Simulation summary

CoCl$_{2}$(10$\bar{1}$4) with one added CoCl$_{2}$ unit, reaction CoH2* → CoH2(g) at the added Co atom (originally bonded to 4 Cl), 1.49 nm^2 surface supercell / rev-vdW-DF2//r2SCAN+rVV10 (remark: not checked against measurements; a state may be metastable; another spin state is close in energy) / desorption energy of the etch product: 3.51 eV
α-AlF3(01-12) at its sixfold site, reaction Al(CH3CN)* + 3 F* → Al vacancy + AlF3(CH3CN)(g) at a top Al atom (originally bonded to 6 F), 1.92 nm² cell / RPBE//r2SCAN+rVV10 (remark: not checked against measurements; a state may be metastable) / desorption energy of the etch product: 2.93 eV